Computed values

BeZn3S4 [#156] by GLLB-SC -> computed band gap 4.33 eV